With r²SCAN+rVV10, we obtain for the etch step (*Ge)(*GeF)GeF2 + F(g) → (*GeF)GeF3 + *Ge• (F• breaking the Ge-Ge back bond; once the site has reacted with 1 F2) on Ge(110) with one F bonded to every outermost Ge atom (simulation cell with a 1.36 nm² cross-section parallel to the surface) a ΔZPE of reaction (separated reactants → product) of 0.06 eV.
With harmonic transition-state theory on optB88-vdW//rev-vdW-DF2, we obtain for the reaction Ru(EtCp)(dmpd)* → Ru(EtCp)* + dmpd* on Ru(10-15) precovered with 1.2 (EtCp) per nm² (1.69 nm² cell, dmpd: 2,4-dimethylpentadienyl) (remark: the same calculation in rev-vdW-DF2 missed its lab check on clean surfaces' barriers; may be too fast, as any rise to the separated fragments isn't counted) a log₁₀ of the forward rate constant k_f (s⁻¹) at 200 °C of 12.1, a log₁₀ of the forward rate constant k_f (s⁻¹) at 300 °C of 12.2, a log₁₀ of the forward rate constant k_f (s⁻¹) at 400 °C of 12.2 and a log10 of the unblocked reaction probability per gas-surface encounter at 300 °C (no blocking by the layer) of 0.0.
With DFT (LDA), we obtain for Hf0.5Zr0.5O2:Lu (Pca2₁, 6.25% cation-site substitution, 1.56% of O sites vacant for charge balance) (ε_xx = ε_yy = 0% referred to the polar phase's (001) plane, this phase's own lowest-energy orientation, one SQS realization, Hf15Zr15Lu2O63) (remark: not checked against measurements) a smallest of the three pseudocubic lattice parameters of 5.007 Å, an intermediate-length cell edge in the pseudocubic setting of 5.037 Å and a long-axis lattice parameter of the pseudocubic cell of 5.201 Å.
Calculations on a Ga atom (bonded to 5 O; to 4 O without the defect; 3.44 Å from the defect) at an O vacancy holding one H (charge +1; as H on metal; the missing O was bonded to 3 Ga; nearest metals Ga at 1.8 Å, Ga at 1.8 Å, Ga at 3.3 Å, Ga at 3.4 Å and Ga at 3.4 Å) in amorphous 1:3:2 indium-gallium-zinc oxide with LAK on r²SCAN geometries (remark: such values missed their lab check; a learned potential made the glass) yield a ⁷¹Ga QCC (C_Q) of -22.9 MHz.
Calculations on an O atom (neighbours Ga at 1.86 Å (which has 4 O), Ga at 2.03 Å (5 O), Ga at 2.13 Å (5 O), Ga at 2.17 Å (5 O)) in a-In-Ga-O (cation ratio In:Ga = 1:5) (pristine structure from quench run 1, 1 eV line broadening, absolute energy scale set by the measured peak of ZnO) with r²SCAN with half a core hole (remark: not checked against measurements; a learned potential made the glass) yield an O K-edge σ_abs at peak 1 of 4 of 1.26 Mb, an O K-edge XAS intensity at the top of peak 2 of 4 (as a cross section) of 1.04 Mb, an absolute height of the 3rd of 4 oxygen K-edge absorption peaks of 0.93 Mb and a peak absorption cross section σ_peak at the oxygen K edge (4th peak out of 4) of 0.48 Mb.
With transition-state theory on HSE06-D3(BJ)//r²SCAN+rVV10, we obtain for the reaction O-H* + InBr3 → O-InBr2* + HBr (first ligand exchange) on hydroxylated bixbyite In2O3(111), with 3.4 bridging OH per nm² (1.78 nm² cell) (remark: r2SCAN+rVV10 missed its lab check on barriers; the products lie above the transition state; the saddle may be that of another motion) a log10 k_ads→TS (k in s⁻¹) at 100 °C of -12.4, a log10 k_ads→TS (k in s⁻¹) at 200 °C of -6.7, a log10 k_ads→TS (k in s⁻¹) at 300 °C of -3.1 and a log10 k_ads→TS (k in s⁻¹) at 400 °C of -0.5.
Calculations on a defect pair of Al on the Si site and Al on the Si site in 3C-SiC (3C polytype, charge -1, spin 1/2, about C2v symmetry, nucleus: C with 2 Si at 1.83 Å and 2 Al at 2.01 Å, with the most spin) with DFT-HSE06 yield an A(¹³C) principal value (smallest in magnitude) of -11.7 MHz, an intermediate-magnitude principal value of the ¹³C hyperfine tensor of -12.2 MHz, a principal ¹³C hyperfine coupling constant of largest magnitude of 106 MHz and a part of the ¹³C hyperfine constant a_iso due to core-electron spin polarization of -45.3 MHz.
Calculations on F-43m 3C-SiC with Ga impurities filling 3.7% of the Si sites (N_Ga = 1.8×10²¹ cm⁻³) (periodic dopants in the neutral charge state, lattice vectors of the r2SCAN-relaxed undoped host, spin-orbit effects omitted) with HSE06 on r²SCAN geometries (remark: not checked against measurements; unreliable, as the coarse k-mesh may polarize the carriers falsely) yield an exchange splitting of the valence band maximum (minority minus majority spin) of 0.089 eV and a conduction-band-edge spin splitting ΔE_c (minority − majority) of 0.001 eV.
Calculations on the reaction Si-C + HCl → Si-Cl + H-C of one molecule with one Si-C bond in hydrogen-free a-SiOC containing 9 at.% carbon (Si42C10O64 cell) (at a representative 1.89 Å Si–C bond, with the attacked Si coordinated by 2 O and 2 C, and the leaving C by 4 Si at 82°, 112° and 120° to that bond) with r²SCAN+rVV10 (remark: barely checked against measurements; the glass is a bond-switching model; probably about 0.2 eV too low, to judge by coupled cluster on molecules) yield an energy of the transition state with respect to the separated reactants (free molecule and glass) of 2.79 eV and an E_act with respect to the molecule's most favorable state next to the bond of 3.23 eV.
With r²SCAN on HSE06 geometries, we obtain for Sb on the Ga site in 3C-GaP (charge -1, spin 1/2, about C3v symmetry, nucleus: P with 4 Ga at 2.36 to 2.37 Å, 3.85 Å from the atom with the most spin, mean of 3 alike) an atomic spin population (Voronoi partitioning) of 0.012 electrons.
With DFT-HSE06, we obtain for interstitial O near the interface of amorphous Al2O3 on amorphous In3GaZn2O8 (1.4 Å into the amorphous Al2O3 from interface 2, bonded to 1 Al + 2 O at charge +2, bonded to 3 Al + 1 In at charge -2) (remark: one site in one model; a metastable level; this method missed its lab check; includes rebonding) an offset ΔQ of the potential energy minima in the configuration coordinate diagram, 0/-1 of 9.6 amu^½ Å.
Calculations on non-polar orthorhombic Hf0.5Zr0.5O2 (space group Pbcn) co-doped with 3.12 cat.% Zn and 3.12 cat.% W (fully relaxed Hf15Zr15ZnWO64 supercell, one special quasi-random structure) with r²SCAN+rVV10 yield an effective coordination number (ECN) of W of 5.7, an average first-shell bond length of W of 1.912 Å, an effective coordination number (ECN) of O of 2.8 and an average first-shell bond length of O of 2.075 Å.
With harmonic transition-state theory on RPBE//rev-vdW-DF2, we obtain for the reaction Rh(MeCp)(chd)* → Rh(cyclo[CH2CHCHCHCHCH])(MeCp)* + H* on Rh(211) precovered with 7.3 CO per nm² (1.78 nm² cell, chd: 1,3-cyclohexadiene) (remark: the barrier may be too low, as DFT didn't follow the whole path; may be too fast, as any rise to the separated fragments isn't counted) a log10 of the unblocked reaction probability per gas-surface encounter at 300 °C (no blocking by the layer) of -21.3.
Calculations on Rh on the Zr site in ordered Hf0.5Zr0.5O2 in P21 (ordered alloy) with DFT-HSE06 yield a nearest-neighbour Rh–O distance, charge state -3 of 2.00 Å, an off-center displacement of Rh (charge state -3) of 0.97 Å, a nearest-neighbour Rh–O distance, charge state -5 of 2.05 Å and an off-center displacement of Rh (charge state -5) of 1.27 Å.
Calculations on the band of the N-H stretch of hydrogen-bonded NH bonded to two Si (one mode per cell) at the reacting site after the step O-H* + HfCl4 → O-HfCl3* + HCl on (0001)-oriented β-Si3N4 with 6.0 OH and 6.0 NH surface species per nm² (cell covering 1.5 square nanometres) with DFT-PBEsol (remark: not checked against measurements; the product may have lower forms; rough, from few k-points) yield a sum of the two in-plane components of the infrared intensity per cell of 190 km/mol.
With r²SCAN on r²SCAN+rVV10 geometries, we obtain for a Cl atom (bonded to Zn of the surface; accepting 2 H bonds from O) of reacted MoO2Cl2 (split into ClHMoO3 (with OH from the slab, with no bond to the surface) and Cl (on Zn)) on hydroxylated wurtzite ZnO(10-10), with 3.0 terminal OH, 3.0 bridging OH and 3.0 H2O per nm² (coverage 0.75 per nm²) (remark: other products may be lower) an initial-state Bader charge of Cl (no core hole) of -0.68 e, a net Bader charge of the core-ionized chlorine atom, core-hole charge included of 0.04 e and a core-hole-induced increase in the adsorbate's Bader electron count (overestimates CT) of 0.24.
Calculations on reacted BCl3 (split into BCl2 (on Ga and O) and Cl (on Ga)) on clean (010) surface of β-Ga2O3 (coverage 0.73 × 10¹⁴ cm⁻²) with r²SCAN on r²SCAN+rVV10 geometries (remark: the surface is metastable, as it has a lower form; other products may be lower) yield an adsorbate-induced vacuum level shift relative to the adsorbate-free surface of 0.15 eV.
With r²SCAN+rVV10 on r²SCAN geometries, we obtain for one impact of a neutral 35 eV Ar atom on reconstructed amorphous Al2O3 with F (normal incidence (polar angle 0°), impact parameter 0.1 Å to the highest atom (F), 0.07 Å to F 1.3 Å above the top and 0.98 Å to Al at the top, slab temperature 0 K) (remark: not checked against measurements; one trajectory, not a mean; a learned potential made the glass) an energy of the relaxed post-impact slab and all outgoing species at rest, relative to the initial slab plus the isolated projectile of 1.58 eV.
With r²SCAN with half a core hole, we obtain for an O atom (neighbours In at 2.08 Å (which has 5 O), In at 2.09 Å (5 O), In at 2.15 Å (5 O)) in a-In-Ga-O (cation ratio In:Ga = 1:2) (pristine structure from quench run 3, 1 eV line broadening, absolute energy scale set by the measured peak of ZnO) (remark: such values missed their lab check; a learned potential made the glass) an energy of the 5th of 5 peaks in the oxygen K-edge X-ray absorption spectrum of 543.8 eV.
With RPBE//r²SCAN+rVV10, we obtain for the removal of one surface atom as HfCl4(g) on OH-covered amorphous HfO2 (6.7 nm⁻²) at a HCl coverage of 6.7 nm⁻² (simulation cell with a 1.20 nm² cross-section parallel to the surface) (remark: not checked against measurements; a rebuilt layer, which a real surface needn't reach; an upper bound; one patch of a glass that a learned potential made) a minimum removal energy over the sites sampled, any ligands coming from the surface of 0.92 eV.
Calculations on Li on Al's site next to Sc on Al's site in wurtzite AlN in P63mc (charge +1, spin 3/2, about Cs symmetry, nucleus: Li with 4 N at 1.99 to 2.11 Å, part of the defect, 2.11 Å from the atom with the most spin) with DFT-HSE06 yield a smallest-magnitude principal component of the ⁷Li HFC tensor of 0.60 MHz, an intermediate-magnitude principal value of the ⁷Li hyperfine tensor of 1.08 MHz and a largest-magnitude principal value of the ⁷Li hyperfine tensor of -2.89 MHz.
Calculations on the gas-phase dissociative ionization e⁻ + Si(NMe2)(OEt) → Si(OEt) + NMe2⁺ (rearranged) + 2 e⁻ with PBE0-D3(BJ)//ωB97X-D3(BJ) (remark: not checked against measurements) yield a thermodynamic energy threshold E_thr at 0 K of 9.69 eV.
With optB88-vdW//rev-vdW-DF2, we obtain for cyclo[CCCHCHCHCH] adsorbed on Si-terminated tetragonal WSi2(112) precovered with 14.5 Si per nm² (1.24 nm² of surface per periodic cell) (remark: the same calculation in rev-vdW-DF2 missed its lab check on clean surfaces; the surface itself rearranges; an adsorbed state may be short-lived; the search may have missed a lower arrangement of the layer) a formation energy relative to CH4(g) and H2(g) of 5.10 eV and a shift in adsorption energy vs. the clean surface (positive if weaker) of -1.16 eV.
With r²SCAN+rVV10, we obtain for the band of the antisymmetric deformation of CH3 bonded to Al (2 modes per cell) at the reacting site after the step AlMe2* → AlMe* + Me* (earlier: AlMe3 monomer dissociates at its bond to Me) on bare a-InGaZnO4 (cell covering 1.2 square nanometres) (remark: not checked against measurements; one small patch, and a learned potential made the glass; the product may have lower forms) an IR intensity per cell from the dynamic dipole normal to the surface of 2.3 km/mol.
Calculations on an H atom (neighbours In at 1.75 Å (which has 4 O), In at 2.38 Å (5 O); nearest O at 2.66 and 2.88 Å) at an O vacancy holding two H (charge 0; as two H on metals; the missing O was bonded to 3 In; nearest metals In at 2.0 Å, In at 2.3 Å, In at 2.5 Å, Zn at 2.9 Å and In at 3.4 Å) in a-In-Zn-O (cation ratio In:Zn = 5:1) with HSE06 on r²SCAN geometries (remark: such values missed their lab check, which had only other elements; a learned potential made the glass) yield a ²H quadrupole coupling constant C_Q of 0.057 MHz and a quadrupolar asymmetry of 0.25.
Calculations on the ligand transfer F* + HI → I* + HF, which hands I to the added Zr atom (originally bonded to 6 F) on β-ZrF4(100) carrying one extra ZrF4 formula unit (simulation cell with a 1.54 nm² cross-section parallel to the surface) with HSE06-D3(BJ)//r²SCAN+rVV10 (remark: not checked against measurements) yield an adsorption energy before reaction (negative if bound) of -0.39 eV, a net reaction energy including product desorption, relative to the separated reactants of 0.27 eV, a reaction energy with products still adsorbed, relative to the separated reactants of -0.22 eV and an E_des of the gaseous product of 0.50 eV.
Calculations on an O atom (bonded to 2 Ga and 1 Zn; 2.61 Å from the defect) at interstitial H (charge -1; as H on metal; nearest metals Ga at 1.5 Å, Zn at 2.1 Å, Ga at 2.5 Å, Ga at 2.8 Å and Ga at 2.9 Å) in a-Ga-Zn-O (cation ratio Ga:Zn = 5:1) with DFT-r2SCAN (remark: not checked against measurements; a learned potential made the glass; usually not the lowest form at this charge; without the cell's charged background, about 0.2 eV higher per unit of positive charge; with the core hole its sign may differ) yield an initial-state oxygen 1s core-electron binding energy minus its mean value in the film without defects of -0.50 eV and an O 1s BE shift (initial state only, same atom, defective minus pristine) of 0.05 eV.
Calculations on CCHCHCHCC adsorbed on Ir(100) with RPBE//rev-vdW-DF2 (remark: the same calculation in rev-vdW-DF2 missed its lab check) yield a formation energy relative to CH4(g) and H2(g) of 7.62 eV.
With LAK on r²SCAN geometries, we obtain for a Zn atom (bonded to 4 O at 1.89 to 2.05 Å) (the higher in coupling of 2 such) in amorphous Ga-Zn oxide (Ga:Zn = 1:1) (defect-free, quenched sample 3) (remark: such values missed their lab check; a learned potential made the glass; the sign means little, as η is near 1) a ⁶⁷Zn NMR quadrupolar coupling parameter C_Q of -21.2 MHz.
Calculations on Sb_3/NiAl(110) (clean surface) (adsorbed without reacting with the surface) with r²SCAN+rVV10 (remark: this method missed its lab check) yield an energy difference between heaped or upright and flat-lying structures (former minus latter) of 1.86 eV.
Calculations on TiCl4(ads) → TiCl3(ads) + Cl(ads) on C54 TiSi2(111) (Si termination, CH3 precoverage 8.8 nm⁻²) (1.36 nm² of surface per periodic cell) with r²SCAN+rVV10//rev-vdW-DF2 (remark: the same calculation in rev-vdW-DF2 missed its lab check on clean surfaces' barriers; the surface itself rearranges; may include a further rebuilding of the surface) yield a transition-state energy relative to the gas-phase reactant of 0.87 eV.
Calculations on gaseous AlMe3(thf) (name: trimethyl(tetrahydrofuran)aluminium) with G0W0@ωB97X-D3(BJ)//ωB97X-D3(BJ) (remark: not checked against measurements) yield a binding energy of occupied level 14, counted from the highest, with levels of like energy grouped of 18.1 eV, a binding energy of occupied level 15, counted from the highest, with levels of like energy grouped of 20.7 eV, a binding energy of occupied level 16, counted from the highest, with levels of like energy grouped of 21.0 eV, a binding energy of occupied level 17, counted from the highest, with levels of like energy grouped of 24.8 eV, a binding energy of occupied level 18, counted from the highest, with levels of like energy grouped of 26.0 eV and a binding energy of occupied level 19, counted from the highest, with levels of like energy grouped of 33.2 eV.